DFT results

With r2SCAN meta-GGA, we obtain for Al₂HfO₆Pb (space group P4/mmm) a ρ_calc of 8.815 g/cm3, a mean nearest-neighbor separation of 1.979 angstrom, a lattice parameter a of 3.685 angstrom, a unit cell dimension c of 7.432 angstrom and a mean Pb-site bond distance (CN = 12) of 2.749 angstrom. With DFT (PBEsol), we obtain for Al₅GaN₆ (space group R3) a ρ_calc of 3.764 g/cm3, a mean nearest-neighbor separation of 1.895 angstrom, a lattice parameter a of 5.410 angstrom, a unit cell dimension c of 15.07 angstrom and a mean Ga-site bond distance (CN = 4) of 1.945 angstrom. Calculations on In₂O₆SiZn (space group P-6m2) with r2SCAN meta-GGA yield a ρ_calc of 5.997 g/cm3, a mean nearest-neighbor separation of 1.899 angstrom, a lattice parameter a of 3.348 angstrom and a mean Si-site bond distance (CN = 5) of 1.818 angstrom. With DFT (PBEsol), we obtain for BaO₆PbTi₂ (space group Fm-3m) a ρ_calc of 7.206 g/cm3, a mean nearest-neighbor separation of 2.140 angstrom, a lattice parameter a of 7.907 angstrom and a mean Pb-site bond distance (CN = 12) of 2.795 angstrom. With DFT (PBE), we obtain for OSm (space group F-43m) (under 12 GPa) a ρ_calc of 7.680 g/cm3, a mean nearest-neighbor separation of 2.269 angstrom and a shortest interatomic distance involving Sm of 2.269 angstrom. With PBE+D3(BJ), we obtain for GaB3N3P (space group Cm) a ρ_calc of 3.184 g/cm3, a mean nearest-neighbor separation of 1.552 angstrom, a lattice parameter a of 13.84 angstrom, a cell length b of 2.803 angstrom, a unit cell dimension c of 5.043 angstrom and a β angle of the conventional unit cell of 111.0 degrees. As measured, Pd (cubic, Fm-3m) has a density of 12 g/cm³ (293 K). Calculations on hcp Pd (space group P6₃/mmc) with DFT (PBE) yield a ρ_calc of 11.49 g/cm3, a mean nearest-neighbor separation of 2.766 angstrom, a lattice parameter a of 2.766 angstrom, a unit cell dimension c of 4.641 angstrom and a mean Pd-site bond distance (CN = 12) of 2.791 angstrom. In experiments on Ni (Fm-3m), the density is 8.902 g/cm³ (99.95% pure). With DFT-LDA, we obtain for Ni (space group I4/mmm) a ρ_calc of 9.624 g/cm3, a mean nearest-neighbor separation of 2.370 angstrom, a lattice parameter a of 2.855 angstrom, a unit cell dimension c of 2.485 angstrom and a mean Ni-site bond distance (CN = 10) of 2.393 angstrom. Calculations on HfVCN (space group R3m) with DFT-LDA yield a ρ_calc of 10.60 g/cm3, a mean nearest-neighbor separation of 2.122 angstrom, a lattice parameter a of 3.056 angstrom, a unit cell dimension c of 14.84 angstrom and a mean V-site bond distance (CN = 6) of 2.104 angstrom. Calculations on Ba3PBi (space group P-6m2) with DFT (PBE) yield a ρ_calc of 4.346 g/cm3, a mean nearest-neighbor separation of 3.218 angstrom, a lattice parameter a of 5.374 angstrom, a unit cell dimension c of 9.956 angstrom and a d_avg (Ba site to first-shell neighbours) of 3.117 angstrom. Experiment gives NiSe (phase not stated) a density of 7.2 g/cm³ (300 K). Calculations on NiSe (space group P4/nmm) with rev-vdW-DF2 yield a ρ_calc of 6.633 g/cm3, a mean nearest-neighbor separation of 2.363 angstrom, a lattice parameter a of 3.606 angstrom, a unit cell dimension c of 5.302 angstrom and a shortest interatomic distance involving Ni of 2.363 angstrom. Calculations on Cd₂SeSnTe₂ (space group Imm2) with DFT (PBE) yield a ρ_calc of 6.633 g/cm3, a mean nearest-neighbor separation of 2.952 angstrom, a lattice parameter a of 4.325 angstrom, a cell length b of 12.94 angstrom, a unit cell dimension c of 6.063 angstrom and a mean Cd-site bond distance (CN = 6) of 3.029 angstrom.